DFT results

Formula & Symmetry & Case & Theory & Calculated band gap [eV] \\
\hline
GeInP & P63mc, No. 186 & lattice fixed to that of NaGeP & HSE06 & 0.00 \\
CuPSSi & R3m, No. 160 & - & HSE06 & 1.04 \\
ordered Ga0.8Al0.2As0.4Sb0.6 & Imm2, No. 44 & under biaxial strain of +2% in the (100) plane, other dimensions fixed & HSE06 & 0.53 \\
Cd2Zn4STe2Se3 & Cm & -3% biaxial strain in the (001) plane & B1WC & 1.65 \\
Cl2HgSSb2Se & Cm, No. 8 & under biaxial strain of +2% in the (100) plane, other dimensions fixed & GW (G0W0 from HSE06) & 2.43 \\
Cd3MgSe5TeZn2 & Cm, No. 8 & strained +2.25% in shear between [100] and [010] & LDA & 0.66 \\
Hf2RhV3 & R-3m, No. 166 & biaxially strained by -0.5% in the (0001) plane & r2SCAN+SOC & 0.00 \\
C2N2S2Se & Pnma, No. 62 & pressurized to 0.5 GPa & r2SCAN+D3(BJ) & 2.30 \\
Nb2V3Mo & R-3m & - & HSE06 & 0.00 \\
BaB2O3F2 & P31m & on the lattice of PbB2O3F2 & LDA & 7.56 \\
MnPt2Ni3 & Pmmm & at 12 GPa & r²SCAN & 0.00 \\
magnesium gallium oxide & Pnma, No. 62 & - & LDA & 3.01 \\